Ge1 N4 Si2 (P2<sub>1</sub>/m, monoclinic), Vac<sub>N</sub><sup>0</sup> center (site 1 of 4), 28-atom cell / GGA-PBEsol (remark: doubtful) / net spin magnetisation per cell: 0.457 Bohr magnetons / largest local spin magnetic moment μ<sub>spin</sub>: 0.080 Bohr magnetons
wurtzite cadmium(II) telluride, Vac<sub>Cd</sub><sup>0</sup> center, 36-atom cell / GGA-PBEsol (remark: doubtful) / net spin magnetisation per cell: 0.460 Bohr magnetons / largest local spin magnetic moment μ<sub>spin</sub>: 0.036 Bohr magnetons